Calculated properties

We ran PBEsol on HSE06 geometries on Co on Ga's site in InGaZnO4 (P2/m) (Ga and Zn ordered in rows, charge -1, spin 3/2, about Cs symmetry, nucleus: O with 1 Co at 2.02 Å and 3 In at 2.16 to 2.19 Å, 2.02 Å from the atom with the most spin) and found that its a_iso(¹⁷O) is -15.7 MHz, its anisotropic ¹⁷O hyperfine coupling constant b (A∥ = a + 2b) is -2.47 MHz, its nuclear quadrupole coupling constant of ¹⁷O is 0.29 MHz and its N↑ − N↓ in the atom's Voronoi cell is 0.070 electrons.
We ran r2SCAN meta-GGA on a Ga atom (bonded to 4 O; 1.93 Å from the defect) at an O vacancy (charge +2; the missing O was bonded to 1 In, 1 Ga and 1 Zn; nearest metals Ga at 1.9 Å, Zn at 2.1 Å, In at 3.0 Å, In at 3.1 Å and In at 3.4 Å) in amorphous multicomponent oxide with In, Ga and Zn cations in a mole ratio of 1:2:1 (remark: such values missed their lab check; a learned potential made the glass; the structure isn't a minimum in HSE06; includes a lasting rearrangement of the glass) and found that its C_Q(⁷¹Ga) is -19.0 MHz and its EFG asymmetry parameter η is 0.81.
When a Ta vacancy in a stack of amorphous SiO2 between TaN(001) electrodes with 4.0 more O per nm² (interface 1, first electrode layer from the oxide, 5 nitrogen and 1 oxygen neighbours, N = 8.0×10¹³ cm⁻²) is calculated with r2SCAN meta-GGA (remark: one site in one model; includes another atom's leaving its site; only its sign was checked against measurements), the ΔSBH for electrons (positive = increase in effective work function) is -0.07 eV.
When a Zn atom (with a share of the trapped electrons; neighbours O at 1.97, 2.08 and 2.12 Å; nearest metal In at 2.59 Å; 4.32 Å from the defect) at interstitial H (charge -1; as a hydroxyl; nearest metals Zn at 2.4 Å, Zn at 2.4 Å, Ga at 2.6 Å, In at 2.7 Å and Ga at 3.0 Å) in amorphous multicomponent oxide with In, Ga and Zn cations in a mole ratio of 1:3:6 is calculated with LAK on r2SCAN geometries (remark: such values missed their lab check; a learned potential made the glass; metals trap two of the electrons, and in HSE06 such forms are almost never as stable as charge +1; includes a lasting rearrangement of the glass), the ⁶⁷Zn quadrupole coupling constant (C_Q) is 25.4 MHz and the EFG asymmetry parameter η is 0.54.